DFT-PBEsol run on ZrTiS2Se2, sheet, +2% uniaxial strain in its plane, at right angles to a shortest lattice vector finished: lattice constant a = 3.533 Å, lattice constant b = 6.289 Å, mean distance to the nearest neighbour = 2.492 Å, height between the outermost atoms = 3.138 Å, shortest distance from Se to its first shell of neighbours = 2.556 Å, longest distance from Se to its first shell of neighbours = 2.677 Å